Calculated properties

At the hybrid DFT (HSE06) level, the (Va_{O} + Va_{O}) complex in A-lanthanum oxide (charge -2, spin 1, on the O site with 6 La at a mean 2.73 Å and the O site with 4 La at a mean 2.39 Å, about Cs symmetry, nucleus: La with 6 O at 2.35 to 2.77 Å, 3.74 Å from the atom with the most spin) (remark: hardly checked against measurements for such a metal; the orbital term is left out, and may be large; the isotropic part lacks core polarization) shows an isotropic ¹³⁹La hyperfine coupling a of 59.9 MHz and an axial ¹³⁹La hyperfine coupling b (A∥ = a + 2b) of 7.78 MHz.